Simulation summary

DFT-PBEsol run on PdAs₂ (palladium diarsenide) (#15) finished: density = 7.316 g/cc, average distance from each atom to its closest neighbor = 2.431 angstrom, a-axis lattice constant = 7.005 angstrom, cell length b = 6.214 angstrom, c-axis lattice parameter = 6.216 angstrom, lattice angle β of the conventional cell = 120.7 °; vs measured: PdAs2 (pyrite, Pa-3): density 7.935 g/cm³ (298 K)
DFT-PBEsol run on ZrSi₄C₃Ge₂ (#156) finished: density = 4.635 g/cc, average distance from each atom to its closest neighbor = 2.078 angstrom, a-axis lattice constant = 3.104 angstrom, c-axis lattice parameter = 16.52 angstrom, mean bond length between the Zr site and its 10 nearest neighbours = 2.980 angstrom
DFT-PBEsol run on B1 scandium antimonide finished: density = 5.649 g/cc, average distance from each atom to its closest neighbor = 2.905 angstrom, a-axis lattice constant = 5.809 angstrom, mean bond length between the Sb site and its 6 nearest neighbours = 2.905 angstrom; vs measured: a = 5.86 Å (rock-salt)
DFT-PBE run on Cd2SeTe (R-3m) finished: density = 6.824 g/cc, average distance from each atom to its closest neighbor = 2.938 angstrom, a-axis lattice constant = 4.175 angstrom, c-axis lattice parameter = 20.86 angstrom, mean bond length between the Cd site and its 6 nearest neighbours = 2.974 angstrom